Mo (space group Im-3m), cleavage through a sheet of interstitial H in the (100) plane, 2.52 H per nm² or 1 per 4 primitive cells of the plane, neutral cell, cut between atomic planes 1.58 Å apart by PBEsol on rescaled r2SCAN geometries (remark: not checked against measurements; may be of another magnetic state) => change in work of separation per H solute atom vs. the undoped crystal, without surface relaxation -1.63 eV, maximum traction under rigid separation (estimated at the r2SCAN peak-traction opening) 39.8 GPa, estimated change in peak cohesive stress (σ_max − σ_max,pure)/σ_max,pure at the r2SCAN peak-traction opening -5.8 %